DFT results

Q: What does r2SCAN+rVV10 give for the reaction Ge2H5* + H* → GeH2* + GeH4(g) (elimination from an adsorbed fragment; the group's GeH3 leaves with the other site's H, and its Ge atom bonds to that site) at two bonded surface atoms (Ge-Ge2H5 and Ge-H) on otherwise H-covered Si(110) (1.25 nm² cell)?
A: The zero-point correction to the reaction energy (to the separated products) is -0.05 eV.

Q: What does RPBE ΔSCF on r2SCAN+rVV10 geometries give for a Cl atom (bonded to Si, and to Ni of the surface) of intact adsorbed SiCl2 on bare NiSi(010), in the setting Pnma, whose b is the shortest axis (coverage 0.89 per nm²) (remark: not checked against measurements; the thin slab distorts; the surface is metastable, as it has a lower form; at best metastable, as a reacted form is lower)?
A: The core-level Cl 2p3/2 binding-energy shift (relative to Cl bonded to Si in gaseous SiCl2, after adding the adsorbate-free surface's work function) is -2.30 eV.